Computed values

Mn on the Si site at the (131) twin boundary in C54 TiSi₂, Si replaced by the solute 0.5 Å from the plane of the boundary, one solute every 0.73 nm², axes a, b, c in order of increasing length
functional: r2SCAN meta-GGA
remark: not checked against measurements
segregation energy from substitutional solution in the TiSi₂ bulk (negative when the solute is bound): -0.79 eV

Co-for-Ti substitutional defect at the coincidence heterointerface between C54 TiSi₂(001) and Si-terminated 3C-SiC(111), one solute atom per 0.59 nm², matched at 3:7 surface cells, rotated by 10.7°, SiC strained by 1.6% and 1%, with a the shortest axis and c the longest
functional: RPBE
remark: not checked against measurements; an idealized interface, with no sites tried inside the SiC
ΔE_seg for the lowest-energy segregation site, bulk TiSi₂ substitutional reference (negative = attractive): -1.32 eV

Cl substituting for Si at the metastable form of the coincidence interface of C54 TiSi2(001) with N-terminated TiN(111), substituting for Si 2.9 Å from the interface plane, 1 solute per 1.38 nm², 7:19 surface-cell match, 4.2° rotation, TiN strained -3.1% and -3.6%, a < b < c setting
functional: r2SCAN meta-GGA
remark: not checked against measurements; an idealized interface, with no sites tried inside the TiN; the clean interface may be only metastable
segregation energy from substitutional solution in the TiSi₂ bulk (negative when the solute is bound): -1.21 eV